Calculated properties

Compound, Symmetry, System, Method, Remark, Result, observed
Li₂CdPb, Fm3̄m, -, PBE, -, electronic DOS in a window of about ±0.2 eV centered on the Fermi energy 0.339 states/eV per atom; ⟨v_F⟩ 10.39 10⁵ m/s; direction-averaged Drude plasma frequency 6.872 eV; ρ_0λ averaged over transport directions 11.20 10⁻¹⁶ Ω m², -
D03 Mn₃Ga, -, -, PBEsol, -, electronic DOS in a window of about ±0.2 eV centered on the Fermi energy 1.047 states/eV per atom; ⟨v_F⟩ 1.512 10⁵ m/s; largest on-site spin moment 2.479 μB, "Mn3Ga (D0_22, I4/mmm): ordered moment = 3.29 μB (for Mn, 2b site, total magnitude, tilted 21 deg from c-axis, neutron diffraction)"
CdSnO3, C2/m, +1% biaxial strain in the (010) plane, SevenNet-l3i5 (machine-learned potential), -, V/N 14.7 Å³/atom, -
NbSe₂, -, 2D sheet, PBEsol, -, length of lattice vector a 3.420 angstrom; mean nearest-neighbour distance 2.587 angstrom; height difference Δz between the highest and lowest atoms 3.343 angstrom, -
Ba₄Zr₃SnO₁₂, P4/mmm, +1% isotropic strain within the (001) plane, MACE-MPA-0 (machine-learned potential), -, V/N 15.5 Å³/atom, -
CaMn2P2, P-3m1, spins alternating (11-20) planes, PBE, doubtful: it includes the strain energy of another functional's geometry, energy difference ΔE with respect to the ferromagnetically initialised state 52.56 meV per Mn atom, -
TaNbCo₄, R3̄m, AFM stacking of FM (112̄0) layers, r2SCAN, -, electronic DOS in a window of about ±0.4 eV centered on the Fermi energy 1.187 states/eV per atom; spin polarization P close to the Fermi level -0.21 %; largest on-site spin moment 1.017 μB, -
CrTiZrN₃, Imm2, -2% isotropic strain within the (001) plane, PBE, -, longest Cr–X distance (X = first-shell neighbor) 2.192 angstrom; (001) out-of-plane strain 1.513 %, -
Cr₄TiCN₄, P3m1, -, PBE, -, spin polarization P close to the Fermi level -15.92 %; largest on-site spin moment 0.297 μB, -
Pb₄SeTe₃, R3̄m, -, PBEsol, -, E_form -0.45 eV per atom, -
Sr₂Ti₂P₂OF₂, I4/mmm, -, r2SCAN, -, electronic DOS in a window of about ±0.2 eV centered on the Fermi energy 0.377 states/eV per atom, -
Sr₂Pd₄As₂SbP, P4mm, +2.4% isotropic strain within the (100) plane, PBEsol, -, V/N 20.8 Å³/atom, -